Calculated properties

4H-SiC (P6$_{3}$mc), defect pair of a Ga atom occupying a Si lattice site and F in an interstitial position, 4H polytype, charge -1, spin 1/2, on the hexagonal site of Si, about C1 symmetry, nucleus: C with 3 Si at 1.83 to 1.89 Å, with the most spin | HSE06 hybrid DFT (remark: this charge is never the stable one) | isotropic HFCC for ¹³C 61.2 MHz | dipolar ¹³C hyperfine coupling constant T (A∥ = a$_{iso}$ + 2T) 57.2 MHz | Voronoi spin population of the atom 0.621 electrons | N$_{s}$↑ − N$_{s}$↓ in the atom's PAW sphere 0.020 electrons | local p-channel spin population (PAW-sphere projection) 0.320 electrons
cubic diamond (C), defect pair of a substitutional Be dopant and a substitutional Sn dopant, charge -1, spin 1/2, about C3v symmetry, nucleus: C with 3 C at 1.52 Å, 1 Be at 1.62 Å and 1 Sn at 2.46 Å, 1.62 Å from the atom with the most spin, mean of 3 alike | HSE06 hybrid DFT | isotropic HFCC for ¹³C 7.04 MHz | dipolar ¹³C hyperfine coupling constant T (A∥ = a$_{iso}$ + 2T) 6.85 MHz | Voronoi spin population of the atom 0.059 electrons | N$_{s}$↑ − N$_{s}$↓ in the atom's PAW sphere 0.002 electrons | local p-channel spin population (PAW-sphere projection) 0.031 electrons